Calculated properties

The reaction Ru(tmm)(CO)3 → Ru(tmm)(CO)2* + CO* (Ru(tmm)(CO)3 = tricarbonyl(trimethylenemethane)ruthenium) at a full inhibitor layer of (dimethylamino)trimethylsilane (bound by SiMe3(NMe2) → SiC3H9* + C2H6N*; 1.2 per nm²), less one molecule per cell, on 0.50 ML O/W(110) in the (2×1) phase (3-fold hollow sites) (1.70 nm² cell) was studied in r2SCAN+rVV10 (remark: not checked against measurements; from a constrained structure, not a true saddle; other bonds change too; the top may be a constrained point on the way into the layer), where its saddle-point energy relative to the isolated reactants equals -0.41 eV and its ΔE‡ shift of the TS level by the inhibitor (inhibited − uninhibited, best site on each) equals 0.50 eV.
Within transition-state theory on rev-vdW-DF2//r2SCAN+rVV10, the reaction Mo(PhEt)2 → Mo(PhEt)* + PhEt (Mo(PhEt)2 = bis(ethylbenzene)molybdenum) on (101) face of α-cristobalite (SiO<sub>2</sub>) bearing 4.9 chlorine atoms per square nanometer (1.63 nm² cell, gas at 10 Pa) (remark: this method missed its lab check on sticking probabilities; a higher saddle may lie on the way; a lower path may exist; an upper limit) is found to have a log10 of the net turnover frequency in s⁻¹ at 150 °C, neglecting competing reactions of -25.6, a log10 of the net turnover frequency in s⁻¹ at 250 °C, neglecting competing reactions of -20.9, a log10 of the net turnover frequency in s⁻¹ at 350 °C, neglecting competing reactions of -17.6 and a log10 of the net turnover frequency in s⁻¹ at 450 °C, neglecting competing reactions of -15.2.
Within rev-vdW-DF2//r2SCAN+rVV10, the reaction Si-H* + MoOCl4 → Si-MoOCl3* + HCl on Si(100)-(2×1) surface with one NH<sub>2</sub> and one H per dimer and all NH<sub>2</sub> groups aligned on one side of the row (1.18 nm² cell) (remark: r2SCAN+rVV10 missed its lab check on barriers; an electron probably moves on adsorption) is found to have a reaction barrier from the adsorbed state of 1.03 eV.
Within r2SCAN+rVV10, the reaction MoO2Br* + H2 → MoHOBr(OH)* on amorphous HfO<sub>2</sub> with 6.7 OH per nm² plus the O-MoO<sub>2</sub>Br* groups left by O-H* + MoO<sub>2</sub>Br<sub>2</sub> → O-MoO<sub>2</sub>Br* + HBr (1.19 nm² cell) (remark: one patch of a glass that a learned potential made) is found to have a product-state length of the newly formed H–O bond of 0.96 Å and a product-state length of the newly formed Mo–H bond of 1.74 Å.
Within rev-vdW-DF2//r2SCAN+rVV10, the reaction WCl5 → WCl4* + Cl* on bare (110) face of molybdenum (1.12 nm² cell) (remark: r2SCAN+rVV10 missed its lab check on barriers; a lower path may exist; a structure isn't fully relaxed) is found to have a reaction barrier from the adsorbed state of 0.03 eV and a saddle-point energy relative to the isolated reactants of -5.63 eV.
Within r2SCAN+rVV10, H2 adsorbed on disordered RuO2 layer on Ru(0001), with 3.8 OH per nm² (a model of ruthenium's native oxide), carrying the product of O-H* + Mo(NMe2)4 → O-Mo(NMe2)3* + HNMe2 (1.57 nm² cell) (remark: one patch of a glass that a learned potential made; the precursor's own reaction is doubtful) is found to have a shortest H–Ru distance between the molecule and the surface (H in the molecule, Ru in the surface) of 3.22 Å and a total Bader charge of the adsorbed molecule of 0.00 e.
Within rev-vdW-DF2//r2SCAN+rVV10, the reaction [C4H2S]H* + RuO4 → [C4H2S]ORuO2(OH)* at a full inhibitor layer of thiophene (bound by thiophene → C4H3S* + ½ H2; 4.7 per nm²) on bare (111) face of copper (1.48 nm² cell) (remark: not checked against measurements) is found to have a saddle-point energy relative to the isolated reactants of -0.18 eV and a ΔE<sub>r</sub> for forming the adsorbed products from the non-interacting reactants of -1.66 eV.
The reaction CH3O3S* → CH3O2S* + O* at a full inhibitor layer of methanesulfonic acid (bound by MeSO3H → CH3SO3* + ½ H2; 5.6 per nm²) on clean TiN(100) (1.78 nm² cell) was studied in transition-state theory on rev-vdW-DF2//r2SCAN+rVV10 (remark: r2SCAN+rVV10 missed its lab check on layers' densities and losses; faster ways of decomposing weren't searched; the product can fall back, so it assumes a further step that takes 1 s; the products may lie far above their lowest places; with estimated vibrations), where its log10 of the net turnover frequency in s⁻¹ at 150 °C, neglecting competing reactions equals -17.1, its log10 of the net turnover frequency in s⁻¹ at 250 °C, neglecting competing reactions equals -13.8, its log10 of the net turnover frequency in s⁻¹ at 350 °C, neglecting competing reactions equals -11.5 and its log10 of the net turnover frequency in s⁻¹ at 450 °C, neglecting competing reactions equals -9.9.
Within r2SCAN+rVV10, bis(cyclopentadienyl)dimethylhafnium adsorbed on a full inhibitor layer of trimethoxy(propyl)silane (bound by Si(nPr)(OMe)3 → SiC6H15O3* + ½ H2; 1.9 per nm²), less one molecule per cell, on bare (0001) face of ruthenium (1.57 nm² cell) (remark: not checked against measurements) is found to have a molecular adsorption energy (negative if bound) of -1.61 eV.
Within transition-state theory on HSE06-D3(BJ)//r2SCAN+rVV10, the reaction MoOF3* + H2 → MoHOF2* + HF on AlN(0001) surface (3/4 ML NH<sub>2</sub> + 1/4 ML NH<sub>3</sub> atop Al) bearing N-MoOF<sub>3</sub>* formed from N-H* and MoOF<sub>4</sub> with release of HF (1.00 nm² cell, gas at 10 Pa) (remark: not checked against measurements; the polar slab has an unscreened field; the precursor's own reaction is doubtful; the reference surface relaxed to a lower form) is found to have a log10 of the net turnover frequency in s⁻¹ at 150 °C, neglecting competing reactions of -13.5, a log10 of the net turnover frequency in s⁻¹ at 250 °C, neglecting competing reactions of -10.5, a log10 of the net turnover frequency in s⁻¹ at 350 °C, neglecting competing reactions of -8.4 and a log10 of the net turnover frequency in s⁻¹ at 450 °C, neglecting competing reactions of -6.9.
The reaction MoCl5 → MoCl4* + Cl* at a full inhibitor layer of benzoic acid (bound by PhCOOH + OH* → C7H5O2* + H2O; 4.5 per nm²), less one molecule per cell, on amorphous Al2O3 with 7.2 OH per nm² (1.11 nm² cell) was studied in r2SCAN+rVV10 (remark: not checked against measurements; from a constrained structure, not a true saddle; one patch of a glass that a learned potential made; the slab has a lower form), where its saddle-point energy relative to the isolated reactants equals 0.48 eV, its reaction barrier from the adsorbed state equals 1.24 eV and its ΔE‡ shift of the TS level by the inhibitor (inhibited − uninhibited, best site on each) equals 2.24 eV.
The reaction Ru(acac)2(CO)2 → Ru(acac)(CO)2* + acac* (Ru(acac)2(CO)2 = bis(acetylacetonato)dicarbonylruthenium) on bare Pt(111) (1.67 nm² cell) was studied in r2SCAN+rVV10 (remark: this method missed its lab check on barriers; a higher saddle may lie on the way; its electronic state is in doubt; the adsorbed molecule has a nearly broken bond; the saddle may be that of another motion), where its reaction barrier from the adsorbed state equals 1.05 eV.
Within transition-state theory on optB88-vdW//r2SCAN+rVV10, MoO2Cl2 adsorbed on a full inhibitor layer of 3-hexyne (bound by hexyne + H* → C6H11*; 2.7 per nm²) on a-WO<sub>3</sub> with 4.1 OH/nm² (W native oxide model) (1.46 nm² cell, gas at 10 Pa) (remark: not checked against measurements; one patch of a glass that a learned potential made; with estimated vibrations) is found to have a log₁₀ of the equilibrium fractional surface coverage of the undissociated molecule at 400 °C, reactions excluded of -8.4.
The reaction OH* + EtOH → OEt* + H2O (EtOH = ethanol) on native cobalt oxide, modelled as wurtzite CoO(0001) with 5.7 bridging OH/nm² (1.40 nm² cell, gas at 10 Pa) was studied in transition-state theory on r2SCAN+rVV10 (remark: this method missed its lab check on sticking probabilities; an upper limit; includes a rearrangement of the surface; no saddle was found), where its log10 of the net turnover frequency in s⁻¹ at 150 °C, neglecting competing reactions equals 4.6, its log10 of the net turnover frequency in s⁻¹ at 250 °C, neglecting competing reactions equals 4.5, its log10 of the net turnover frequency in s⁻¹ at 350 °C, neglecting competing reactions equals 4.5 and its log10 of the net turnover frequency in s⁻¹ at 450 °C, neglecting competing reactions equals 4.4.
The reaction Ru(acac)2(CO)2 → RuC12H14O6* (in which the surface's Si-N bond parts; Ru(acac)2(CO)2 = bis(acetylacetonato)dicarbonylruthenium) on a-Si<sub>3</sub>N<sub>4</sub> with 4.3 NH<sub>2</sub>/nm² and 4.3 NH/nm² (2.33 nm² cell, gas at 10 Pa) was studied in transition-state theory on rev-vdW-DF2//r2SCAN+rVV10 (remark: this method missed its lab check on sticking probabilities; its edge-sharing tetrahedra may be unusually reactive; one patch of a glass that a learned potential made; the product can fall back, so it assumes a further step that takes 1 s; the slab has a lower form), where its log10 of the net turnover frequency in s⁻¹ at 150 °C, neglecting competing reactions equals -11.3, its log10 of the net turnover frequency in s⁻¹ at 250 °C, neglecting competing reactions equals -11.2, its log10 of the net turnover frequency in s⁻¹ at 350 °C, neglecting competing reactions equals -12.0 and its log10 of the net turnover frequency in s⁻¹ at 450 °C, neglecting competing reactions equals -12.6.
Within transition-state theory on ωB97M-V//r2SCAN+rVV10, the reaction Ru(tmm)(CO)3 → Ru(tmm)(CO)2* + CO (Ru(tmm)(CO)3 = tricarbonyl(trimethylenemethane)ruthenium) at a full inhibitor layer of ethanol (bound by EtOH + OH* → C2H5O* + H2O; 4.5 per nm²) on hydroxylated monoclinic ZrO2(-111), with 4.5 bridging OH per nm² (1.33 nm² cell, gas at 10 Pa) (remark: not checked against measurements; a higher saddle may lie on the way; from a constrained structure, not a true saddle; other bonds change too; the constraint may raise the top; with estimated vibrations) is found to have a log10 of the net turnover frequency in s⁻¹ at 150 °C, neglecting competing reactions of -31.5, a log10 of the net turnover frequency in s⁻¹ at 250 °C, neglecting competing reactions of -25.7 and a log10 of the net turnover frequency in s⁻¹ at 350 °C, neglecting competing reactions of -21.6.
Within r2SCAN+rVV10, the reaction C5H13O2Si* + H2O → C5H14O3Si + H* at a full inhibitor layer of trimethoxy(propyl)silane (bound by Si(nPr)(OMe)3 → SiC5H13O2* + CH3O*; 1.3 per nm²) on bare TiSi<sub>2</sub> (C54) (001) (1.57 nm² cell) (remark: this method missed its lab check on layers' densities and losses; a higher saddle may lie on the way; other bonds change too; the slab has a lower form) is found to have a reaction barrier from the adsorbed state of 1.00 eV and a saddle-point energy relative to the isolated reactants of 0.09 eV.